MnV$_3$ (Fm$\bar{3}$m, #225), (110) slab, 8.2 Å film by DFT-r2SCAN -> WF 4.77 eV
Pd$_3$RhTe$_6$ (R3, #146), neutral hydrogen interstitial, 30-atom cell, from the pure elements by DFT-HSE06 (remark: doubtful: it includes the strain energy of another functional's geometry) -> energy of formation 0.63 eV
CrMo$_3$ (Pm$\bar{3}$n, #223), neutral molybdenum monovacancy, 32-atom cell by DFT-HSE06 -> near-Fermi-level density of states (DOS, window half-width ≈ 0.4 eV) 0.507 states/eV per atom
Hg4SSe3 (Pmn21), P substituting for Se (site 2 of 2), 1 in 12 by M08-SO (remark: doubtful: the k-mesh, or the interpolation on it, may be too coarse) -> calculated largest energy gap near the Fermi level 1.659 eV, calculated E$_{gap}$ (HOMO-LUMO) 1.659 eV
Ir2Si (Pnma), (010) surface, 6.0 Å film by DFT-r2SCAN -> near-Fermi-level density of states (DOS, window half-width ≈ 0.2 eV) 0.780 states/eV per atom
CuGd, (110)-cut slab, about 12 Å thick by DFT-HSE06 -> calculated energy gap 0.00 eV
Nb4Mn5Al (P4/mmm), neutral Nb-on-Al antisite, 40-atom cell, from the pure elements by MACE-MPA-0 (machine-learned potential) -> energy of formation -0.14 eV
Nb10CuRh (C2/m) by MACE-MPA-0 (machine-learned potential) -> volume 17.3 Å3/atom
O$_3$Pb$_2$ (P2$_1$/c, #14), (001) slab, 3.6 Å film by DFT (LDA) (remark: doubtful: it includes the strain energy of another functional's geometry) -> surface energy per unit area 0.81 J/m^2
AgBa$_2$LiP$_2$ (P$\bar{6}$m2, #187), (11$\bar{2}$0) slab, 4.4 Å film by DFT-r2SCAN -> ionization potential 2.59 eV
Cd2Zn3Se5 (R3m), (11-20) surface, 8.2 Å film by r2SCAN+D3(BJ)-ATM -> electron affinity (EA) 3.88 eV
Ba$_2$Ga$_6$PdPt (R$\bar{3}$m, #166), cadmium-for-gallium substitution, 1 in 18 by DFT-PBEsol -> substitution energy 0.35 eV
H$_6$PtSr$_2$ (Cmce, #64), (110) slab, 7.7 Å film by DFT-PBEsol -> ionization potential 3.82 eV
SnTe (Pnma), Se substituting for Te, 6.25% Se by DFT (LDA) -> calculated E$_{gap}$ (HOMO-LUMO) 0.000 eV
Na3Sr3Sb2Bi (P-62m), (10-10) surface, 14.2 Å film by HSEsol+SOC -> calculated energy gap 0.62 eV
Lu$_2$O$_7$Zr$_2$ (C2/m, #12) by DFT-r2SCAN -> m$_h$* (harmonic average over directions) 2.027 m_0
orthorhombic PtSi, magnesium-for-platinum substitution, 1 in 16 by r2SCAN+SOC -> near-Fermi-level density of states (DOS, window half-width ≈ 0.4 eV) 0.253 states/eV per atom
AsHf (Cmcm, #63), (010) slab, 9.7 Å film by DFT-r2SCAN -> calculated energy gap 0.00 eV
Ca3MgO8 (R-3) by r2SCAN+rVV10 (remark: doubtful: it includes the strain energy of another functional's geometry) -> mixing enthalpy with respect to Pa$\bar{3}$ MgO$_2$ and Pa$\bar{3}$ CaO$_2$ 21.79 meV per atom
Rb2Zn3S4 (Ibam) by DFT-r2SCAN -> calculated largest energy gap near the Fermi level 3.288 eV, calculated E$_{gap}$ (HOMO-LUMO) 3.288 eV
IrRu (P$\bar{6}$m2, #187), (11$\bar{2}$0) slab, 6.8 Å film by HSE12s (remark: doubtful: it includes the strain energy of another functional's geometry) -> surface energy per unit area 3.58 J/m^2
BiGe$_2$HfO$_8$, (100)-cut slab, about 10 Å thick, with S for the outermost O by DFT-PBEsol (remark: doubtful) -> near-Fermi-level density of states (DOS, window half-width ≈ 0.2 eV) 0.280 states/eV per atom
B$_4$Mg (Pnma, #62), selenium-for-boron substitution (5-fold site), 1 in 32 by DFT-PBEsol -> lattice parameter a 5.558 Å, b lattice parameter 4.433 Å, c-axis length 7.532 Å, average of the 5 shortest interatomic distances from the doping site 2.289 Å, per-atom volume change ΔV/V$_0$ 5.028 %
Sc5Rh4Sn (P4/mmm), (110) surface, 6.7 Å film by DFT-r2SCAN -> surface energy per unit area 1.55 J/m^2
Fe3Pt4Ni2 (C2/m) by DFT-PBEsol -> volume 13.0 Å3/atom
B$_2$Nb$_3$Ru$_5$ (P4/mbm, #127), neutral oxygen interstitial, 40-atom cell, from the pure elements by DFT-PBEsol -> energy of formation -0.78 eV
weberite-type Na$_2$O$_7$Te$_2$ by DFT-r2SCAN -> theoretical density 5.037 g/cm^3, average nearest-neighbour interatomic distance 1.971 Å, lattice parameter a 7.236 Å, b lattice parameter 10.11 Å, c-axis length 7.449 Å, mean interatomic distance between sodium and its 2 nearest neighbouring atoms 2.372 Å
MgN$_4$WZn$_2$ (I$\bar{4}$2m, #121), antimony-for-magnesium substitution, 1 in 5 by r2SCAN+rVV10 -> total spin magnetic moment of the cell 1 Bohr magnetons, max. atomic spin moment m$_s$ 0.164 Bohr magnetons
La4AlInO (I4mm) by DFT-PBEsol -> heat of formation -1.01 eV/atom
Al$_2$NP (Cm, #8) by MACE-MPA-0+D3(BJ) (machine-learned potential) -> Hill-averaged shear modulus G$_H$ 56.90 GPa, aggregate Young's modulus Y (VRH) 149.5 GPa, ν$_{VRH}$ 0.314, Vickers hardness (empirical model) 8.592 GPa, polycrystalline longitudinal sound velocity 8.595 km s⁻¹, v$_t$ (polycrystal) 4.475 km s⁻¹
Mg2NbIn (P4/mmm), Zn substituting for In, 1 in 8 by DFT-r2SCAN -> lattice parameter a 4.217 Å, c-axis length 4.354 Å, average of the 12 shortest interatomic distances from the doping site 2.972 Å, per-atom volume change ΔV/V$_0$ -1.192 %
Co$_2$Ga$_2$Y (I4/mmm, #139) by DFT-PBEsol -> lattice parameter a 4.000 Å, c-axis length 9.729 Å, theoretical density 7.386 g/cm^3, average nearest-neighbour interatomic distance 2.471 Å, minimum distance between any two atoms 2.314 Å